First-principles data

Sr4NpN5 [I4, no. 79] was studied in r2SCAN shifted to the HSE06 gap, where its refractive index for 589 nm light polarised normal to the c axis equals 2.63 and its c-axis refractive index at 589 nm equals 2.50. Within r2SCAN shifted to the HSE06 gap, Na5GdMo4O16 [I4_1/a, no. 88] is found to have a refractive index for 589 nm light polarised normal to the c axis of 1.94 and a c-axis refractive index at 589 nm of 1.95. SnTe [Pnma, no. 62] was studied in r2SCAN+rVV10 shifted to the HSE06 gap, where its real part of the refractive index for E ∥ a at 589 nm equals 5.33, its n (E ∥ b, λ = 589 nm) equals 6.05 and its c-axis refractive index at 589 nm equals 5.83. When SnTe (Fm-3m) is measured, the refractive index is 6.5. When SnTe (rock salt, Fm-3m) is measured, the refractive index is 6.5 (300 K). Within r2SCAN+rVV10 shifted to the HSE06 gap, KPuSn2Br8 [P2/m, no. 10] is found to have a principal index of refraction at λ = 589 nm with vibration direction 39° from c of 1.99, a n (E ∥ b, λ = 589 nm) of 2.01 and a real part of the refractive index at 589 nm with the electric field 40° off the a axis of 2.04. WTe2 [R3m] was studied in r2SCAN+rVV10 shifted to the HSE06 gap, where its refractive index for 589 nm light polarised normal to the c axis equals 4.75 and its c-axis refractive index at 589 nm equals 3.73. Within r2SCAN shifted to the HSE06 gap, Li2CrO4·2H2O [P2_12_12_1, no. 19] is found to have a real part of the refractive index for E ∥ a at 589 nm of 1.84, a n (E ∥ b, λ = 589 nm) of 1.88 and a c-axis refractive index at 589 nm of 1.87. InOAt [Pmmn, no. 59] was studied in r2SCAN shifted to the HSE06 gap with spin–orbit coupling, where its real part of the refractive index for E ∥ a at 589 nm equals 2.97, its n (E ∥ b, λ = 589 nm) equals 2.19 and its c-axis refractive index at 589 nm equals 2.90. TlNi(BO3)2 [R-3, no. 148] was studied in r2SCAN+U shifted to the HSE06 gap, where its refractive index for 589 nm light polarised normal to the c axis equals 3.13 and its c-axis refractive index at 589 nm equals 2.44. Within r2SCAN shifted to the HSE06 gap, Ag3In3SnS8 [R-3m, no. 166] is found to have a refractive index for 589 nm light polarised normal to the c axis of 3.04 and a c-axis refractive index at 589 nm of 3.01. Li5VO4 [P-1, no. 2] was studied in r2SCAN+U shifted to the HSE06 gap, where its RI at 589 nm (vibration direction 50° from b) equals 1.77, its real part of the refractive index at 589 nm with the electric field 33° off the a axis equals 1.86 and its principal index of refraction at λ = 589 nm with vibration direction 46° from c equals 1.90. Within r2SCAN+rVV10 shifted to the HSE06 gap, C6H8FeN4O3 [P-1, no. 2] is found to have a real part of the refractive index at 589 nm with the electric field 38° off the a axis of 1.78, a principal index of refraction at λ = 589 nm with vibration direction 50° from c of 1.99 and a principal index of refraction at λ = 589 nm with vibration direction 49° from c of 2.42. Within r2SCAN+rVV10 shifted to the HSE06 gap, Sn3Te2Cl2 [C2/m, no. 12] is found to have a principal index of refraction at λ = 589 nm with vibration direction 41° from c of 3.33, a n (E ∥ b, λ = 589 nm) of 4.14 and a real part of the refractive index at 589 nm with the electric field 48° off the a axis of 5.32. CsAsSe3 [P21] was studied in r2SCAN+rVV10 shifted to the HSE06 gap, where its n (E ∥ b, λ = 589 nm) equals 2.67, its principal index of refraction at λ = 589 nm with vibration direction 29° from c equals 2.91 and its real part of the refractive index at 589 nm with the electric field 39° off the a axis equals 3.46. C4H12CaO10 [P-1, no. 2] was studied in r2SCAN+rVV10 shifted to the HSE06 gap, where its principal index of refraction at λ = 589 nm with vibration direction 36° from c equals 1.50, its real part of the refractive index at 589 nm with the electric field 51° off the a axis equals 1.59 and its refractive index at 589 nm nearly normal to the ac plane equals 1.62. Ca3SeF3 [R-3, no. 148] was studied in r2SCAN shifted to the HSE06 gap, where its refractive index for 589 nm light polarised normal to the c axis equals 2.69 and its c-axis refractive index at 589 nm equals 2.23. Within r2SCAN+rVV10 shifted to the HSE06 gap, C6H6Br2Cl2CuN4 [P2_1/c, no. 14] is found to have a real part of the refractive index at 589 nm with the electric field 22° off the a axis of 1.65, a n (E ∥ b, λ = 589 nm) of 1.82 and a principal index of refraction at λ = 589 nm with vibration direction 26° from c of 1.96. Rb2SnCl2F2 [I4/mmm, no. 139] was studied in r2SCAN+rVV10 shifted to the HSE06 gap, where its refractive index for 589 nm light polarised normal to the c axis equals 1.82 and its c-axis refractive index at 589 nm equals 1.92. C17H22N2O2 [P1, no. 1] was studied in r2SCAN+rVV10 shifted to the HSE06 gap, where its n (λ = 589 nm, E nearly ⊥ bc) equals 1.74, its principal index of refraction at λ = 589 nm with vibration direction 30° from c equals 1.76 and its RI at 589 nm (vibration direction 27° from b) equals 1.82. C8H32N4O16P4 [P-1, no. 2] was studied in r2SCAN+rVV10 shifted to the HSE06 gap, where its principal index of refraction at λ = 589 nm with vibration direction 29° from c equals 1.54, its RI at 589 nm (vibration direction 15° from b) equals 1.55 and its real part of the refractive index at 589 nm with the electric field 40° off the a axis equals 1.56. Within r2SCAN+rVV10 shifted to the HSE06 gap, K6Tl3Cl14 [P3] is found to have a refractive index for 589 nm light polarised normal to the c axis of 1.85 and a c-axis refractive index at 589 nm of 1.86. Cs2NaRhH6 [P-3m1] was studied in r2SCAN shifted to the HSE06 gap, where its refractive index for 589 nm light polarised normal to the c axis equals 1.78 and its c-axis refractive index at 589 nm equals 1.77. Cs2Pu2HfSe6 [C2/m, no. 12] was studied in r2SCAN+rVV10 shifted to the HSE06 gap, where its index of refraction at 589 nm almost perpendicular to the ab-plane equals 2.19, its real part of the refractive index at 589 nm with the electric field 4° off the a axis equals 2.58 and its n (E ∥ b, λ = 589 nm) equals 2.65. Li5H4F [R-3m] was studied in r2SCAN shifted to the HSE06 gap, where its refractive index for 589 nm light polarised normal to the c axis equals 1.84 and its c-axis refractive index at 589 nm equals 1.81. InNpCl5 [C2/c, no. 15] was studied in r2SCAN+rVV10 shifted to the HSE06 gap, where its principal index of refraction at λ = 589 nm with vibration direction 17° from c equals 1.96, its n (E ∥ b, λ = 589 nm) equals 2.07 and its real part of the refractive index at 589 nm with the electric field 41° off the a axis equals 2.12. Na2AgTcF8 [Cmmm] was studied in r2SCAN shifted to the HSE06 gap, where its real part of the refractive index for E ∥ a at 589 nm equals 1.78, its n (E ∥ b, λ = 589 nm) equals 1.54 and its c-axis refractive index at 589 nm equals 3.10. Within r2SCAN+rVV10 shifted to the HSE06 gap, RaGdCuSe3 [Cmcm, no. 63] is found to have a real part of the refractive index for E ∥ a at 589 nm of 2.78, a n (E ∥ b, λ = 589 nm) of 2.67 and a c-axis refractive index at 589 nm of 2.80. Na3Tl3CoF8 [R-3m, no. 166] was studied in r2SCAN+U shifted to the HSE06 gap, where its refractive index for 589 nm light polarised normal to the c axis equals 1.95 and its c-axis refractive index at 589 nm equals 1.75. RbAg2Br3 [Cmcm] was studied in r2SCAN+rVV10 shifted to the HSE06 gap, where its real part of the refractive index for E ∥ a at 589 nm equals 1.93, its n (E ∥ b, λ = 589 nm) equals 1.97 and its c-axis refractive index at 589 nm equals 1.92. Cd2GeBr6 [P-31m, no. 162] was studied in r2SCAN+rVV10 shifted to the HSE06 gap, where its refractive index for 589 nm light polarised normal to the c axis equals 2.27 and its c-axis refractive index at 589 nm equals 2.20. Na2TbYSe4 [P2/m, no. 10] was studied in r2SCAN+rVV10 shifted to the HSE06 gap, where its n(589 nm, E ⊥ ab) equals 2.41, its real part of the refractive index for E ∥ a at 589 nm equals 2.58 and its n (E ∥ b, λ = 589 nm) equals 2.58. TlBi3O4I2 [Amm2, no. 38] was studied in r2SCAN shifted to the HSE06 gap with spin–orbit coupling, where its real part of the refractive index for E ∥ a at 589 nm equals 3.10, its n (E ∥ b, λ = 589 nm) equals 3.07 and its c-axis refractive index at 589 nm equals 2.68. Tl6MoO12 [R-3, no. 148] was studied in r2SCAN shifted to the HSE06 gap, where its refractive index for 589 nm light polarised normal to the c axis equals 2.91 and its c-axis refractive index at 589 nm equals 2.82.